First-principles data

tetragonal Co₄LaGe₂ in P4₂/mnm, No. 136 by DFT-r2SCAN -> absolute value of eQV_zz/h at the cobalt nucleus 24.6 MHz, max. NQR freq. (Co) 4.84 MHz, Ge-site V_zz -2.01 ×10²¹ V/m², η_Q(Ge) 0.71, absolute value of eQV_zz/h at the germanium nucleus 9.53 MHz, max. NQR freq. (Ge) 1.52 MHz
monoclinic HgBrCl in P2₁/m, No. 11 by r2SCAN+rVV10 -> absolute value of eQV_zz/h at the chlorine nucleus 34.8 MHz, max. NQR freq. (Cl) 17.4 MHz
Li4Ca3Mn2N6 in C2/m by DFT-r2SCAN -> absolute value of eQV_zz/h at the manganese nucleus 46.4 MHz, max. NQR freq. (Mn) 13.1 MHz
orthorhombic NiTi₄N₂ in Cmcm, No. 63 by DFT-r2SCAN -> absolute value of eQV_zz/h at the nitrogen nucleus 0.059 MHz, max. NQR freq. (N) 0.052 MHz
Sr2OBr2 in Ibam by r2SCAN+rVV10 -> absolute value of eQV_zz/h at the oxygen nucleus 0.940 MHz, max. NQR freq. (O) 0.259 MHz, Br-site V_zz 4.77 ×10²¹ V/m², η_Q(Br) 0.04, absolute value of eQV_zz/h at the bromine nucleus 35.6 MHz, max. NQR freq. (Br) 17.8 MHz
orthorhombic CoCdPbO₄ in Imma, No. 74 by r2SCAN+U -> absolute value of eQV_zz/h at the cobalt nucleus 106 MHz, max. NQR freq. (Co) 21.6 MHz
MgRuP in P4/nmm by DFT-r2SCAN -> absolute value of eQV_zz/h at the ruthenium nucleus 23.7 MHz, max. NQR freq. (Ru) 7.11 MHz, P-site V_zz -3.96 ×10²¹ V/m², η_Q(P) 0.00
hexagonal AuPdMg in P6₃/mmc, No. 194 by DFT-r2SCAN -> absolute value of eQV_zz/h at the palladium nucleus 91.1 MHz, max. NQR freq. (Pd) 27.3 MHz
tetragonal RuZr₂ in I4/mmm, No. 139 by DFT-r2SCAN -> absolute value of eQV_zz/h at the ruthenium nucleus 7.53 MHz, max. NQR freq. (Ru) 2.26 MHz
monoclinic Sr₂BiCmO₆ in P2₁/c, No. 14 by DFT-r2SCAN -> absolute value of eQV_zz/h at the bismuth nucleus 40.3 MHz, max. NQR freq. (Bi) 6.39 MHz
rhombohedral Pt₃Ca₂Sr₂ in R3̄m, No. 166 by DFT-r2SCAN -> absolute value of eQV_zz/h at the calcium nucleus 1.77 MHz, max. NQR freq. (Ca) 0.380 MHz
trigonal Fe₂CdI₂Br₆ in P3̄, No. 147 by r2SCAN+U+rVV10 -> absolute value of eQV_zz/h at the iodine nucleus 375 MHz, max. NQR freq. (I) 112 MHz, Br-site V_zz 23.1 ×10²¹ V/m², η_Q(Br) 0.74, absolute value of eQV_zz/h at the bromine nucleus 173 MHz, max. NQR freq. (Br) 93.8 MHz